Computed values

[TASK] N vacancy near the interface of a Si3N4 layer on the polar faces of Al0.25Ga0.75N, 1.2 Å into the amorphous Si3N4 from interface 1, the metal face, (0001), of Al0.25Ga0.75N against Si3N4, at a site bonded to 1 Ga + 2 Si (remark: one site in one model; the glass itself may hold the carrier; the same calculation in HSE06 missed its lab check): transition level above valence band of Al0.25Ga0.75N (0/-1) = 2.73 eV